crystal & symmetry & case & method & remark & result \\
\hline
m-ZrO2 & - & complex formed by an Al substitutional on Zr and an Al substitutional on Zr, lowest-energy configuration for each charge state & r²SCAN & not checked against measurements & lowest principal value of the force dipole tensor at defect charge q = 0 (positive when it dilates the crystal) -28.9 eV; middle principal value of the elastic dipole tensor Pij at q = 0 (positive = expands the crystal) -13.2 eV; largest eigenvalue of the defect force-dipole tensor at charge 0 (positive when the defect expands the lattice) -1.3 eV \\
cubic Y2O3 & Ia-3 & complex formed by an Al substitutional on Y and a Zr substitutional on Y, lowest-energy configuration for each charge state & r²SCAN & the supercell may bias an open shell's anisotropy; not checked against measurements & lowest principal value of the force dipole tensor at defect charge q = +2, Fermi level at the top of the valence band (positive when it dilates the crystal) -18.8 eV; elastic dipole P_mid (intermediate eigenvalue, positive for outward expansion of the crystal), charge +2, EF = VBM -17.4 eV; maximum principal elastic dipole, charge +2, EF − E_VBM = 0 (positive for expansion) -14.6 eV \\
wurtzite AlN & P63mc & C on N's site next to Mg on Al's site, in its lowest form at each charge & DD-r2SCAN & the spin is unsure; not checked against measurements & lowest principal value of the force dipole tensor at defect charge q = 0 (positive when it dilates the crystal) 7.7 eV; middle principal value of the elastic dipole tensor Pij at q = 0 (positive = expands the crystal) 10.9 eV; largest eigenvalue of the defect force-dipole tensor at charge 0 (positive when the defect expands the lattice) 18.1 eV \\
4H-SiC & P6_3mc & complex formed by a B substitutional on C and a Ga substitutional on Si, lowest-energy configuration for each charge state & HSE & not checked against measurements & lowest principal value of the force dipole tensor at defect charge q = -1, Fermi level at the top of the valence band (positive when it dilates the crystal) 6.5 eV; elastic dipole P_mid (intermediate eigenvalue, positive for outward expansion of the crystal), charge -1, EF = VBM 14.3 eV; maximum principal elastic dipole, charge -1, EF − E_VBM = 0 (positive for expansion) 18.7 eV \\
monoclinic HfO2 & P21/c & Ca on Hf's site next to interstitial Cu, in its lowest form at each charge & r²SCAN & not checked against measurements & lowest principal value of the force dipole tensor at defect charge q = +1, Fermi level at the top of the valence band (positive when it dilates the crystal) 9.5 eV; elastic dipole P_mid (intermediate eigenvalue, positive for outward expansion of the crystal), charge +1, EF = VBM 14.5 eV; maximum principal elastic dipole, charge +1, EF − E_VBM = 0 (positive for expansion) 20.3 eV \\
alpha-quartz SiO2 & P3_221 & complex formed by an Al substitutional on Si and a C substitutional on Si, lowest-energy configuration for each charge state & r²SCAN & the supercell may bias an open shell's anisotropy; not checked against measurements & lowest principal value of the force dipole tensor at defect charge q = 0 (positive when it dilates the crystal) -5.0 eV; middle principal value of the elastic dipole tensor Pij at q = 0 (positive = expands the crystal) -1.6 eV; largest eigenvalue of the defect force-dipole tensor at charge 0 (positive when the defect expands the lattice) 7.3 eV \\
α-Al2O3 & - & Os substitutional on Al, lowest-energy configuration for each charge state & DD-r2SCAN & not checked against measurements & lowest principal value of the force dipole tensor at defect charge q = -1, Fermi level at the top of the valence band (positive when it dilates the crystal) 9.9 eV; elastic dipole P_mid (intermediate eigenvalue, positive for outward expansion of the crystal), charge -1, EF = VBM 18.9 eV; maximum principal elastic dipole, charge -1, EF − E_VBM = 0 (positive for expansion) 18.9 eV \\
wurtzite GaN & P63mc & Li on Ga's site next to Zn on Ga's site, in its lowest form at each charge & r²SCAN & not checked against measurements & lowest principal value of the force dipole tensor at defect charge q = -1, Fermi level at the top of the valence band (positive when it dilates the crystal) 1.1 eV; elastic dipole P_mid (intermediate eigenvalue, positive for outward expansion of the crystal), charge -1, EF = VBM 4.6 eV; maximum principal elastic dipole, charge -1, EF − E_VBM = 0 (positive for expansion) 5.7 eV \\
HfSiO4 & I4_1/amd & complex formed by an Al substitutional on Si and a Ti substitutional on Hf, lowest-energy configuration for each charge state & HSEsol & the supercell may bias an open shell's anisotropy; not checked against measurements & lowest principal value of the force dipole tensor at defect charge q = 0 (positive when it dilates the crystal) -7.4 eV; middle principal value of the elastic dipole tensor Pij at q = 0 (positive = expands the crystal) -1.6 eV; largest eigenvalue of the defect force-dipole tensor at charge 0 (positive when the defect expands the lattice) 3.8 eV \\
HfZrO4 & Pc & complex formed by a Ga substitutional on Hf and a W substitutional on Hf, ordered alloy, lowest-energy configuration for each charge state & DD-r2SCAN & the supercell may bias an open shell's anisotropy; not checked against measurements & lowest principal value of the force dipole tensor at defect charge q = 0 (positive when it dilates the crystal) -11.8 eV; middle principal value of the elastic dipole tensor Pij at q = 0 (positive = expands the crystal) -9.8 eV; largest eigenvalue of the defect force-dipole tensor at charge 0 (positive when the defect expands the lattice) -1.4 eV \\
MgO & Fm-3m & interstitial Fe atom, minimum-energy geometry along the jump path & HSE & a rival form or path lies close; the supercell may bias an open shell's anisotropy; not checked against measurements & lowest principal value of the force dipole tensor at defect charge q = +2, Fermi level at the top of the valence band (positive when it dilates the crystal) 13.4 eV; elastic dipole P_mid (intermediate eigenvalue, positive for outward expansion of the crystal), charge +2, EF = VBM 31.3 eV; maximum principal elastic dipole, charge +2, EF − E_VBM = 0 (positive for expansion) 34.3 eV \\
diamond cubic Si & Fd-3m & Au on Si's site next to interstitial H, in its lowest form at each charge & r²SCAN & the spin is unsure & lowest principal value of the force dipole tensor at defect charge q = 0 (positive when it dilates the crystal) 0.5 eV; middle principal value of the elastic dipole tensor Pij at q = 0 (positive = expands the crystal) 1.7 eV; largest eigenvalue of the defect force-dipole tensor at charge 0 (positive when the defect expands the lattice) 9.2 eV \\